Computed values

crystal; symmetry; case; theory; remark; result
trigonal ZrSnPtS₆ (zirconium tin platinum sulfide); P3m1; -; optPBE-vdW; -; effective mass of electrons 0.58 m₀
rhombohedral Cl₆Cu₂GePb; R3̄; -; r2SCAN+rVV10; -; average volume per atom 25 Å^3/atom
rhombohedral LuLaN₂ (lutetium lanthanum nitride); R3̄m; -; DFT-PBEsol; -; E_form -1.6 eV per atom
rhombohedral Al₂As₂In₃P₃; R3m; -; GFN1-xTB (tight binding); without LO-TO splitting; highest optical phonon frequency at Γ 398 cm-1
rhombohedral intermetallic Y₂Ru₃Cu; R3̄m; -; DFT-PBEsol; -; "near-Fermi-level density of states (DOS, window half-width ≈ 0.2 eV) 1.034 states/eV per atom; Hill shear modulus 47.23 GPa; Hill-averaged Young's modulus 129.3 GPa; C11 244.3 GPa; C12 172.5 GPa; C13 103.9 GPa"
rhombohedral Li₂TiI₆ (lithium titanium iodide); R3̄; keeping the Li₂HfI₆ lattice; HSE06+D3; -; theoretical electronic band gap 1.9 eV
WAl; Pmma; -; DFT (r2SCAN); -; theoretical electronic band gap 0.0 eV
orthorhombic ordered In₀.₂Al₀.₈P; Imm2; -; r2SCANh; -; theoretical lowest direct band-gap energy E_dir 2.220 eV
WTiSi3C5; P3m1; -1.6% uniaxial strain along [11-20]; DFT (r2SCAN); without LO-TO splitting; highest optical phonon frequency at Γ 835 cm-1
NbAgCo3Ni; R3m; +1.5% biaxial strain in the (0001) plane, other dimensions held; CHGNet 0.3.0 (machine-learned potential); without LO-TO splitting; highest optical phonon frequency at Γ 258 cm-1
CuAgSO4; I-4; -; DFT-PBEsol; doubtful: the cell is unstable against strain in DFT; "C11 31.79 GPa; C12 185.3 GPa; C13 47.55 GPa; C33 46.70 GPa; C44 18.22 GPa"
tetragonal CaCdO₂ (calcium cadmium oxide); P4/mmm; -; DFT-PBEsol; -; average volume per atom 13 Å^3/atom
Ta3VN2; P3m1; -; DFT (r2SCAN); -; average volume per atom 13 Å^3/atom
RbKMgGeO4; I-4; -; AFQMC; -; energy of cohesion 4.516 eV per atom
trigonal intermetallic MgTiCu₂Ga₂; P3̄m1; -; hybrid DFT (HSE06); -; theoretical electronic band gap 0.0 eV
tetragonal intermetallic ZrTi₂Al₄; I4/mmm; -; PET-OMAD-S (machine-learned potential); -; E_form -0.4 eV per atom